DFT results

Formula & Space group & System & Theory & ρ₀λ product along a (constant mean free path approximation) [×10⁻¹⁶ Ω m²] & Product of bulk resistivity and electron mean free path for current along c, with constant mean free path [×10⁻¹⁶ Ω m²] & ρ·λ (constant-MFP model, with ρ taken as 3/Tr σ) [×10⁻¹⁶ Ω m²] \\
\hline
ScNi$_{4}$As$_{2}$ & P4$_{2}$/mnm, tetragonal & geometry optimized at the r²SCAN level & PBEsol & 24.5 & 10.8 & 17.2 \\